{"compound": "CdSrO2", "space_group": "Fd-3m, No. 227", "method": "r²SCAN", "volume [Å3/atom]": 14.9}